{"compound": "CuMg31Ti7NbN32", "space_group": "P1", "method": "Pollmann-Büttner model on r²SCAN, with the ions' screening", "binding energy of the direct exciton with the ions' screening [eV]": 0.0561, "radius of the direct exciton with the ions' screening [Å]": 9.6}